Computed values

B2NAs (C2/m), O-on-N substitution, +3% biaxial strain in the (010) plane (indexed on the ordered cell), 12.5% O doping / PBEsol+D3(BJ) / mean density of states in a window of roughly ±0.4 eV centred on E_F: 0.112 states/eV per atom
WMoN2 (P3m1) / PBE / mean density of states in a window of roughly ±0.4 eV centred on E_F: 0.654 states/eV per atom